First-principles data

orthorhombic CuLuBaS3 in Cmcm
functional: HSE
calculated least direct gap: 2.32 eV

Ra2BaUO6 in P1
functional: HSE
calculated least direct gap: 4.17 eV

WIF2 in Cmcm
functional: r2SCAN+U+rVV10
formation energy: -1.60 eV per atom

monoclinic FeCaF5 in C2/c
functional: r2SCAN+U+rVV10
magnetic moment: 0.00 μB per atom

orthorhombic WBI2Cl4 in Pmma, element: W
functional: PBEsol+U+V (U and V by linear response)
largest moment of an atom by PBEsol+U+V: 1.79 μB

Li2Mn7Bi8 in P-3m1
functional: r2SCAN+rVV10
largest atomic moment: 4.10 μB
magnetisation: 0.81 T
size of the spin polarisation at Fermi level: 29 %
lead of parallel spins over the best other order: 72.6 meV per magnetic atom

monoclinic CuAsO4 in C2/c
functional: r²SCAN
magnetic moment: 0.00 μB per atom

tetragonal FeLiF4 in I4_1md
functional: r2SCAN+U
largest atomic moment: 4.03 μB
magnetisation: 0.00 T
lead of parallel spins over the best other order: -44 meV per magnetic atom

tetragonal AlLiS2 in I-42d
functional: derived from G0W0 with the Bethe-Salpeter equation (from r2SCAN)
calculated mismatch between the optical gap and 5.2 eV: 0.07 eV

Zr3Tl in Pm-3n
functional: r²SCAN
density: 8.81 g/cm³
energy above competing phases: -41 meV/atom
cohesive energy: 4.96 eV/atom
states at Fermi level: 0.92 per eV per atom

rhombohedral Be9Ni2B in R3m
functional: r²SCAN
density: 3.72 g/cm³
energy above competing phases: -3 meV/atom
cohesive energy: 4.38 eV/atom
states at Fermi level: 0.16 per eV per atom

tetragonal SnRu5Ta2B2 in P4/mbm
functional: GGA-PBE
magnetic moment: 0.00 μB per atom

trigonal YGeTaO6 in P312
functional: GGA-PBE
formation energy: -2.66 eV per atom

Y2Tc3Os in R-3m
functional: r²SCAN
density: 10.05 g/cm³
cohesive energy: 6.05 eV/atom
states at Fermi level: 0.906 per eV per atom

monoclinic CrIBr2 in C2/m
functional: HSE
narrowing of the HSE06 gap on aligning the spins: 0.24 eV
HSE06 gap with parallel spins: 2.32 eV

rhombohedral P4Se3 in R3
functional: r2SCAN+rVV10
density: 2.89 g/cm³
energy above competing phases: 55 meV/atom
cohesive energy: 3.20 eV/atom

triclinic Ca6TeI10 in P-1
functional: r2SCAN+rVV10
magnetic moment: 0.00 μB per atom

AgCuF4 in P-1
functional: r²SCAN
largest atomic moment: 0.70 μB
magnetisation: 0.00 T

CsNaMoO4 in Cc
functional: r2SCANh
calculated band gap: 6.11 eV

tetragonal CoZr2 in I4/mcm
functional: r²SCAN
size of the spin polarisation at Fermi level: 15 %

ZrI3 in P-62c
functional: r2SCAN+D4
density: 5.17 g/cm³
energy above competing phases: 50 meV/atom
lab value: ZrI3 (phase not stated): density = 5.18 g/cm³

monoclinic Rb2VO6As in C2
functional: r²SCAN
density: 3.58 g/cm³
energy above competing phases: 2 meV/atom
cohesive energy: 4.71 eV/atom

trigonal CrLi2HO2 in P-3m1
functional: r²SCAN
volume: 8.6 Å³ per atom

LaEuTi2O6 in Imm2
functional: r²SCAN
formation energy: -3.51 eV per atom